Computed values

We ran r2SCAN+rVV10//rev-vdW-DF2 on the SiHCl$_{3}$/Rh(100) adsorption system (remark: the same calculation in rev-vdW-DF2 missed its lab check on binding energies; some starts fell apart, so it may be short-lived) and found that its Gibbs adsorption energy within the harmonic approximation at 200 °C and 10 Pa is 0.32 eV, its Gibbs adsorption energy within the harmonic approximation at 300 °C and 10 Pa is 0.55 eV and its Gibbs adsorption energy within the harmonic approximation at 400 °C and 10 Pa is 0.78 eV.

We ran transition-state theory with Eckart tunneling on ωB97M-V//ωB97X-D3(BJ) on the gas-phase abstraction Ti(CH3)2Cp2 + CH3 → Ti(CH2)(CH3)Cp2 + CH4 (remark: not checked against measurements) and found that its decadic logarithm of the fraction of reactive collisions in the infinite-pressure limit at 100 °C is -9.2, its decadic logarithm of the fraction of reactive collisions in the infinite-pressure limit at 200 °C is -8.3, its decadic logarithm of the fraction of reactive collisions in the infinite-pressure limit at 300 °C is -7.6 and its decadic logarithm of the fraction of reactive collisions in the infinite-pressure limit at 400 °C is -7.1.